DFT results

[r²SCAN] monoclinic strontium monoaluminate: depth of the self-trapped hole's level = 2.50 eV, hole self-trapping energy = 1.03 eV
[r²SCAN] W3TeO12 (space group P1): depth of the self-trapped hole's level = 1.51 eV, hole self-trapping energy = 0.47 eV
[r²SCAN] CuMgBeAlS4 (space group P21/c): depth of the self-trapped hole's level = 0.49 eV, hole self-trapping energy = 0.22 eV
[r2SCAN+rVV10] NbGaSi22O48 (space group P1): depth of the self-trapped hole's level = 2.51 eV, hole self-trapping energy = 1.15 eV
[r²SCAN] Ca9Si4O18 (space group P21): depth of the self-trapped hole's level = 3.63 eV, hole self-trapping energy = 2.03 eV, depth of the level of a hole self-trapped on O = 3.63 eV
[r2SCAN+rVV10] K12As4O17 (space group P1): depth of the self-trapped hole's level = 2.89 eV, hole self-trapping energy = 1.44 eV
[r2SCAN+rVV10] Mg4Zn4P12ON24 (space group Cm): depth of the self-trapped hole's level = 1.52 eV, hole self-trapping energy = 0.67 eV
[r²SCAN] Ga3RbO5 (space group Pmma): depth of the self-trapped hole's level = 1.86 eV, hole self-trapping energy = 0.74 eV